GeTiSn2O8 in R3m; MACE-MPA-0 (machine-learned potential) (remark: doubtful: the cell and its end members may not have kept one structure); E_mix (ref. GeTi3O8 and GeSn3O8, both R3m) -23.39 meV per atom